Formula & Space group & Case & Method & Energy relative to the unstrained structure [meV per atom] & Average of the two in-plane principal stresses (tension taken as positive) [GPa] \\
\hline
Cr1 N1 & I4/mmm, tetragonal & -2.4% isotropic strain within the (100) plane & MACE-MPA-0 (machine-learned potential) & 6.434 & -5.606 \\
Mg1 O4 Zn3 & Pmm2, orthorhombic & -0.75% isotropic strain within the (001) plane & MACE-MPA-0+D3(BJ) (machine-learned potential) & 0.418 & -0.751 \\
InAlO3 & R3c & +4.5% biaxial strain in the (11-20) plane & DFT (PBEsol) & 37.15 & 12.14 \\
BaSrHf2O6 & P4/mmm & +0.8% biaxial strain in the (001) plane & MACE-MPA-0 (machine-learned potential) & 2.019 & 2.739 \\